Simulation summary

clean Ru(0001) surface, reaction Ru(EtCp)(NC4H4) → Ru(EtCp)* + NC4H4* (Ru(EtCp)(NC4H4) = (ethylcyclopentadienyl)(pyrrolyl)ruthenium) at a full inhibitor layer of bis(dimethylamino)dimethylsilane (bound by SiMe2(NMe2)2 → SiC6H17N2* + ½ H2; 1.9 per nm²), 1.57 nm² periodic slab model; optB88-vdW//r2SCAN+rVV10 (remark: not checked against measurements; the inhibitors move aside, over an unknown barrier); reaction energy (from the separated reactants to the adsorbed products) -0.67 eV
clean Mo(110) surface, reaction SiMe3(NHSiMe3) → hmds* + H* (by N-H scission; SiMe3(NHSiMe3) = hexamethyldisilazane), 1.12 nm² periodic slab model; rev-vdW-DF2//r2SCAN+rVV10 (remark: not checked against measurements); reaction energy (from the separated reactants to the adsorbed products) -1.35 eV